DFT results

With HSE06, we obtain for BaLaAuO4 (I4mm) (remark: doubtful) a computed band gap Eg of 0.79 eV. With PBEsol+DMFT, we obtain for WMo3C4 (P-6m2, #187) a computed band gap Eg of 0.00 eV.